DFT results

HSE06 on r2SCAN geometries run on am-InGaZnO4, In atom (with a share of the trapped electrons; neighbours O at 2.20, 2.20, 2.21 and 2.29 Å; nearest metal Zn at 2.64 Å; 1.67 Å from the defect) at an O vacancy (charge 0; the missing O was bonded to 1 In, 1 Ga and 2 Zn; nearest metals In at 1.7 Å, Zn at 1.9 Å, Zn at 2.1 Å, Ga at 2.6 Å and In at 3.3 Å) (remark: such values missed their lab check, which had only other elements; a learned potential made the glass) finished: ¹¹⁵In quadrupolar coupling constant C_Q = -169 MHz, asymmetry parameter η of the electric field gradient tensor = 0.49
HSE06 on r2SCAN geometries run on a-In–Ga–Zn–O with cation ratio In:Ga:Zn = 2:1:1, In atom (bonded to 7 O; to 6 O without the defect; 2.71 Å from the defect) at interstitial H (charge -1; as a hydroxyl; nearest metals Ga at 2.4 Å, In at 2.7 Å, In at 2.7 Å, In at 2.8 Å and In at 2.8 Å) (remark: such values missed their lab check, which had only other elements; a learned potential made the glass; metals trap two of the electrons, and in HSE06 such forms are almost never as stable as charge +1) finished: ¹¹⁵In quadrupolar coupling constant C_Q = -151 MHz
HSE06 on r2SCAN geometries run on a-In–Ga–Zn–O with cation ratio In:Ga:Zn = 3:1:1, In atom (neighbours O at 2.05, 2.08, 2.11, 2.19 and 2.33 Å; nearest metal In at 3.17 Å; 2.08 Å from the defect) at an O vacancy (charge +2; the missing O was bonded to 1 In and 2 Ga; nearest metals Ga at 2.0 Å, In at 2.1 Å, Ga at 2.3 Å, Zn at 2.7 Å and In at 3.4 Å) (remark: such values missed their lab check, which had only other elements; a learned potential made the glass; the sign means little, as η is near 1) finished: ¹¹⁵In quadrupolar coupling constant C_Q = -290 MHz, asymmetry parameter η of the electric field gradient tensor = 0.93
HSE06 on r2SCAN geometries run on a-In–Ga–Zn–O with cation ratio In:Ga:Zn = 2:1:3, In atom (neighbours O at 2.09, 2.10, 2.12, 2.19, 2.30 and 2.30 Å; nearest metal Zn at 3.03 Å; 2.33 Å from the defect) at interstitial H (charge +1; as a hydroxyl; nearest metals In at 2.3 Å, Zn at 2.5 Å, In at 2.6 Å, Zn at 3.0 Å and In at 3.1 Å) (remark: such values missed their lab check, which had only other elements; a learned potential made the glass) finished: ¹¹⁵In quadrupolar coupling constant C_Q = -182 MHz, asymmetry parameter η of the electric field gradient tensor = 0.58